Crystal	Space group	Case	Method	Calculated direct band gap [eV]
tetragonal FrCdP(1 0 0) surface	P4/nmm, tetragonal	t_film = 20.2 Å	HSE06 hybrid DFT	0.732